Calculated properties

Compound	Symmetry	Method	Energy of mixing ΔE_mix (reference states: LaSe₂ and LaS₂, both in space group Immm) [meV per atom]
La1 S1 Se1	Cm, #8	N12	15.84